Within rev-vdW-DF2, CH₃NCH* on Cu(111) is found to have a nearest surface Cu distance from adsorbate C of 1.98 Å, a nearest surface Cu distance from adsorbate N of 1.98 Å, a maximum C–H bond distance in the adsorbate of 1.11 Å and a maximum C–N bond distance in the adsorbate of 1.45 Å.